Calculated properties

With r2SCAN meta-GGA, we obtain for iron distannide [I4/mcm, tetragonal] an incompressibility of 82 GPa. Calculations on AlZnK₂F₇ [Imma, orthorhombic] with HSE06 hybrid DFT yield a theoretical E_g of 7.7 eV. Calculations on double perovskite barium magnesium tungstate with r2SCAN meta-GGA yield a ρ of 7.20 g/cm3, a ΔE vs. competing phases of -54 meV per atom and a cohesive energy of the solid of 6.09 eV/atom. Calculations on ZrSrGeO₅ [C2/c, monoclinic] with r2SCAN meta-GGA yield a volume of 14 Å^3/atom.